## CHfNTi (R3m, #160)
DFT-PBEsol results
mean density of states in a window of roughly ±0.2 eV centred on EF: 0.296 states/eV per atom
average Fermi velocity: 6.715 10⁵ m/s

## CoMn2Ni (P4/mmm, #123), (110) surface, film thickness 6.1 Å
DFT-PBEsol results
mean density of states in a window of roughly ±0.2 eV centred on EF: 1.137 states/eV per atom
spin polarisation in the vicinity of the Fermi level: 20.95 %
largest local magnetic moment (spin contribution): 3.292 μ_B

## Co2FeNi (P4/mmm, #123), (110) surface, film thickness 3.5 Å
DFT (LDA) results
mean density of states in a window of roughly ±0.2 eV centred on EF: 1.494 states/eV per atom
spin polarisation in the vicinity of the Fermi level: -68.34 %
largest local magnetic moment (spin contribution): 2.935 μ_B

## Ge3NbSi3Ta2 (C2, #5)
DFT-PBE results
mean density of states in a window of roughly ±0.2 eV centred on EF: 0.364 states/eV per atom

## WSiGe (Pmmn), (010) surface, 12.1 Å film
DFT-PBEsol results
mean density of states in a window of roughly ±0.2 eV centred on EF: 0.657 states/eV per atom

## NaCl-type PSc, (001) surface, film thickness 10.5 Å
rSCAN results
mean density of states in a window of roughly ±0.2 eV centred on EF: 0.084 states/eV per atom

## MoN2W (Imm2, #44)
DFT-PBE results
mean density of states in a window of roughly ±0.2 eV centred on EF: 0.515 states/eV per atom
average Fermi velocity: 5.883 10⁵ m/s

## zinc-blende FeN, (110) surface, film thickness 10.3 Å
RPBE results
remark: doubtful
mean density of states in a window of roughly ±0.2 eV centred on EF: 0.728 states/eV per atom